Simulation summary

HSEsol predicts that trigonal Na2TeBr6 in P-31m has a V/N of 33.5 Å³ per atom.
r2SCAN+rVV10 gives hexagonal BaThAs2 in P63/mmc a modulus of elasticity in shear of 36 GPa and a Young modulus of 90.6 GPa.
a learned potential, quasi-harmonic to first order, on a structure that the potential relaxed and DFT didn't predicts that tetragonal BiPd2O4 in I41/a has a linear thermal expansion coefficient α_c at room temperature calculated with a machine learning interatomic potential of 8.6 ppm/°C.
r2SCAN predicts that TlAcO3 in Pnma has a reaction energy for O2 evolution of 1.98 eV per molecule and a weight fraction released as O2 in the first step of 1.7 %.
HSE06 predicts that tetragonal LaOF (lanthanum oxyfluoride) in P4/nmm has a theoretical direct band gap of 3.80 eV.
r2SCAN predicts that trigonal LaSbSiO6 in P-31c has a magnetic moment per atom of 0.00 Bohr magnetons per atom.
an optimally tuned hybrid (PBE-based) predicts that monoclinic Tl2HgO2 in C2/m has a tuned short-range Fock exchange fraction α of 15.6 % and a quadratic spread of the Wannier function used to tune the functional of 1.65 Å².
r2SCAN predicts that cubic cobalt(II,III) oxide has a density of 6.14 g cm⁻³, an energy relative to competing phases of -98 meV atom⁻¹ and an atomization energy per atom of 5.01 eV atom⁻¹. When it is measured, the density is 6.07 g/cm³ (spinel) and the cohesive energy is 3162 kJ/mol (298.15 K, atomisation enthalpy at 298 K).
r2SCAN+U gives monoclinic FeF4 (iron tetrafluoride) in C2/c a V/N of 14.2 Å³ per atom.
r2SCAN+D4 gives cinnabar (HgS) in P3221 a density of 7.92 g cm⁻³ and an energy relative to competing phases of -152 meV atom⁻¹. Experimentally, it has a density of 8.187 g/cm³ (cinnabar, 298 K, X-ray density).
r2SCAN+U predicts that trigonal Cs2Mn3Br8 in P-3m1 has a theoretical bandgap of 3.34 eV.
r2SCAN predicts that ScVNi2Sn2 in P-4m2 has a theoretical bandgap of 0.60 eV.